First-principles data

amorphous InGaZnO4 (cooled at 270 K/ps), O atom (of a hydroxyl; neighbours In at 2.10 Å (which has 6 O), In at 2.13 Å (5 O); H at 0.977 Å; 0.98 Å from the defect) at an O vacancy holding two H (charge +2; as one H on metal and a hydroxyl; the missing O was bonded to 3 Zn; nearest metals Zn at 1.8 Å, Zn at 2.2 Å, Zn at 2.5 Å, Zn at 3.2 Å and In at 3.7 Å)
functional: LAK on r2SCAN geometries
remark: such values missed their lab check; a learned potential made the glass; the sign means little, as η is near 1
¹⁷O C_Q: -5.99 MHz
quadrupolar asymmetry parameter ηQ: 0.99